## Ru6GaGe (P-6m2)
PBEsol results
computed band-gap energy: 0.00 eV

## In$_3$Ir$_2$(0001) surface (P$\bar{3}$m1), 5.5 Å thick
HSE06 results
computed band-gap energy: 0.00 eV